Task: estimate the optB86b-vdW result for a Pb atom occupying a Ta lattice site in TaVC2 in R-3m, #166 (1 in 7).
Answer: N(E) within ~0.4 eV of EF 0.417 states/eV per atom